Calculated properties

When transport of a substitutional Mg atom with an accompanying vacancy on the Ni sublattice along the Σ3 (112)[1$\bar{1}$0] symmetric tilt grain boundary of CsCl-prototype NiAl is calculated with RPBE (remark: not checked against measurements; may depend on the cell's width), the segregation energy relative to the same defect in bulk NiAl (negative = favourable) is -0.58 eV.